Computed values

[r2SCAN+rVV10] TiN(111) surface with a full O monolayer at bulk-continuation N sites, one in three O present as O-H, reaction O-H* + MoO2(acac)2 → O-MoO2(acac)* + Hacac (MoO2(acac)2 = bis(acetylacetonato)dioxomolybdenum), 1.62 nm² supercell (remark: not checked against measurements; a structure isn't fully relaxed; other bonds change too): E(adsorbed products) − E(separated reactants) = -1.28 eV, energy of desorption of the volatile product = 1.02 eV
[optB88-vdW//r2SCAN+rVV10] bare Cu(111), reaction Hf(NMe2)4 → Hf(NMe2)3* + NMe2* (Hf(NMe2)4 = tetrakis(dimethylamido)hafnium) at a full inhibitor layer of butanoic acid (bound by nPrCOOH → C4H7O2* + ½ H2; 6.1 per nm²), less one molecule per cell,, 1.48 nm² cell (remark: not checked against measurements; a surface atom is drawn up, over an unknown barrier; the inhibitors move aside, over an unknown barrier): E(adsorbed products) − E(separated reactants) = 1.79 eV
[rev-vdW-DF2//r2SCAN+rVV10] bare W(110), reaction [C6H5O]* + HfCl4 → Cl* + [C6H5O]HfCl3* at a full inhibitor layer of phenol (bound by phenol → C6H5O* + ½ H2; 2.7 per nm²), 1.48 nm² cell (remark: not checked against measurements): E(adsorbed products) − E(separated reactants) = -1.27 eV
[optB88-vdW//r2SCAN+rVV10] a-HfO2 (6.7 OH/nm²), reaction O-H* + Hf(OiPr)4 → O-Hf(OiPr)3* + iPrOH (Hf(OiPr)4 = tetraisopropoxohafnium) at a full inhibitor layer of bis(dimethylamino)dimethylsilane (bound by SiMe2(NMe2)2 + H* → SiC4H12N* + C2H7N; 1.7 per nm²), 1.19 nm² supercell (remark: not checked against measurements; a surface atom is drawn up, over an unknown barrier; one patch of a glass that a learned potential made): E(adsorbed products) − E(separated reactants) = -0.79 eV, energy of the separated products relative to the separated reactants = 0.04 eV
[HSE06-D3(BJ)//r2SCAN+rVV10] wz-CoO(0001) with 5.7 bridging OH nm⁻², as a model of the native oxide on cobalt, reaction O-H* + Hf(NO3)4 → O-Hf(NO3)3* + HNO3, 1.40 nm² supercell (remark: not checked against measurements): E(adsorbed products) − E(separated reactants) = -1.44 eV, energy of the separated products relative to the separated reactants = -1.42 eV, energy of desorption of the volatile product = 0.03 eV
[RPBE//r2SCAN+rVV10] bare C54-phase TiSi2(001), reaction C2H3O2* + H2 → AcOH + H* at a full inhibitor layer of acetic acid (bound by AcOH → C2H3O2* + H*; 3.2 per nm²), 1.57 nm² supercell (remark: r2SCAN+rVV10 missed its lab check on layers' densities and losses; other bonds change too; the slab has a lower form): E(adsorbed products) − E(separated reactants) = 0.26 eV, energy of the separated products relative to the separated reactants = 0.15 eV, energy of desorption of the volatile product = -0.11 eV
[rev-vdW-DF2//r2SCAN+rVV10] bare Ru(0001) slab, reaction [C6H5N]H* + NiCp2 → [C6H5N]Ni(C5H5)* + CpH (NiCp2 = bis(cyclopentadienyl)nickel) at a full inhibitor layer of aniline (bound by aniline → C6H6N* + ½ H2; 1.9 per nm²), less one molecule per cell,, 1.57 nm² supercell (remark: not checked against measurements; a spectator ligand has slipped on or left its metal): E(adsorbed products) − E(separated reactants) = -1.42 eV
[r2SCAN+rVV10] SiOCH model surface of methylated a-SiO2 (2.8 Si-CH3/nm², 1.4 OH/nm²), reaction Co(CO)3(NO) → Co(CO)2(NO)* + CO at a full inhibitor layer of (dimethylamino)trimethylsilane (bound by SiMe3(NMe2) + H* → SiC3H9* + C2H7N; 0.7 per nm²), 1.45 nm² supercell (remark: not checked against measurements; one patch of a glass that a learned potential made; the slab may have a lower form): E(adsorbed products) − E(separated reactants) = 0.93 eV, energy of the separated products relative to the separated reactants = 1.10 eV
[HSE06-D3(BJ)//r2SCAN+rVV10] dimerized Si(100)-(2×1) surface saturated with one Cl atom per dimer atom, reaction SnCl4 → SnCl3* + Cl* (opening one of the surface's Si-Si bonds), 1.18 nm² supercell (remark: not checked against measurements): E(adsorbed products) − E(separated reactants) = 0.99 eV
[RPBE//r2SCAN+rVV10] bare Mo(110) slab, reaction C6H5S* + H2 → PhSH + H* at a full inhibitor layer of benzenethiol (bound by PhSH → C6H5S* + ½ H2; 2.0 per nm²), 1.54 nm² supercell (remark: r2SCAN+rVV10 missed its lab check on layers' densities and losses): energy of the separated products relative to the separated reactants = 1.78 eV
[optB88-vdW//r2SCAN+rVV10] amorphous MoO3 with 4.1 OH per nm² (a model of molybdenum's native oxide), reaction [C4H9O3P]H* + Hf(NMe2)4 → [C4H9O3P]Hf(NMe2)3* + HNMe2 (Hf(NMe2)4 = tetrakis(dimethylamido)hafnium) at a full inhibitor layer of butylphosphonic acid (bound by BuPO3H2 + OH* → PC4H10O3* + H2O; 3.4 per nm²), less one molecule per cell,, 1.46 nm² cell (remark: not checked against measurements; may be too low, as electrons probably enter the slab's coarsely sampled conduction band; one patch of a glass that a learned potential made; the reference layer relaxed to a lower form): E(adsorbed products) − E(separated reactants) = -3.37 eV
[optB88-vdW//r2SCAN+rVV10] amorphous Si3N4 with 4.3×10¹⁴ cm⁻² NH2 and 4.3×10¹⁴ cm⁻² NH, reaction N-H* + Ru(tmm)(CO)3 → N-Ru(CO)3(tmm·H)* (Ru(tmm)(CO)3 = tricarbonyl(trimethylenemethane)ruthenium) at a full inhibitor layer of 1,2-ethanedithiol (bound by ethanedithiol + NH2* → C2H5S2* + NH3; 3.4 per nm²), 1.16 nm² supercell (remark: not checked against measurements; its edge-sharing tetrahedra may be unusually reactive; one patch of a glass that a learned potential made; the reference layer relaxed to a lower form; the slab has a lower form): E(adsorbed products) − E(separated reactants) = 1.16 eV